First-principles data

r²SCAN+U+rVV10 gives FeRhO2(SO4) [C222] a formation energy per atom of -1.32 eV/atom. r2SCAN predicts that BaNiTe3 [P21/c] has a formation energy per atom of -0.95 eV/atom.